Simulation summary

r²SCAN+rVV10 predicts that polar orthorhombic (Pca21) Hf0.5Zr0.5O2 with Sc on 12.5% of the cation sites and Ta on 12.5% of the cation sites (stress-free, one quasi-random Hf12Zr12Sc4Ta4O64 cell, uniform polarization reversal with oxygen crossing the cation planes, through Pbcm) has a volume per cation site (at the transition state) of 32.31 Å³ and a calculated band gap (at the transition state) of 3.99 eV.
HSE06 on r²SCAN+rVV10 geometries gives a free-standing (101) film of 8 cation layers cut from polar orthorhombic (Pca21) HfO2 (polar axis c, bare) (remark: not checked against measurements; includes the effect of the field from its faces' net charge; it may have no barrier to the lower form; only metastable) an excess energy per surface area (mean of both faces, relative to the crystal) of 1.923 J/m² and an energy relative to the bulk monoclinic (P21/c) phase of 618.5 meV per cation.